Calculated properties

At the HISS level, stibnite (Sb2S3) (geometry optimized at the r²SCAN+rVV10 level) shows a calculated lowest direct bandgap of 2.18 eV. Experimentally, it has a smallest direct gap of 1.72 eV (single crystal, direct, optical absorption).

According to rev-vdW-DF2, V2GeC MAX phase has an isotropic shear modulus of 104 GPa, an isotropic Young's modulus of 264 GPa, a ν (polycrystalline) of 0.265, a C11 of 295 GPa, a C12 of 126 GPa and a C13 of 139 GPa.

According to r2SCAN+D4, eulytite (Bi4Si3O12) has an a-axis length of 10.262 Å. Measurements on Bi4Si3O12 (I-43d) find a = 10.3 Å (eulytite, neutron diffraction).

According to r²SCAN, Ba6SbB3S12 [P2_1/c] has an E_f of -1.64 eV atom⁻¹.

At the optB86b-vdW level, rocksalt MgS shows an E_f of -1.56 eV atom⁻¹. Experiment gives MgS (Fm-3m) a formation enthalpy of -346 kJ/mol, or -1.793 eV/atom (298.15 K).

According to revTPSS, ulexite (NaCaB5O6(OH)6·5H2O) has an a-axis length of 6.702 Å, a b of 8.890 Å, a c of 12.942 Å, a lattice angle α of 105.13 deg, a unit-cell angle β of 90.35 deg and a γ of 109.54 deg.

According to MS2, Ba3Dy2P4S16 [Pbcn] (remark: 4f levels left out) has a calculated lowest direct bandgap of 2.84 eV.

At the r²SCAN level, hexagonal Mn5Si3 shows an E_f of -0.37 eV atom⁻¹. As measured, Mn5Si3 (P63/mcm) has a formation enthalpy of -200.9 kJ/mol, or -0.2603 eV/atom (298 K).